Tl2MnO4 in P-3m1 (double counting: following, kelvin: 600) was studied in PBEsol+DMFT at 600 K, paramagnetic, where its E_g (DMFT, paramagnetic) equals 0.6 eV, its DMFT long-time local moment along one axis in the paramagnetic state, maximum over sites equals 1.8 Bohr magnetons and its max. local √⟨m_z²⟩ (DMFT) equals 2.31 Bohr magnetons.
Within r²SCAN, Mg2PdP in Fm-3m, #225 is found to have a density of 4.72 g/cm³, a formation energy with respect to competing phases of 342 meV/atom, an energy of cohesion of 3.15 eV per atom and a Fermi-level density of states of 0.36 per eV per atom.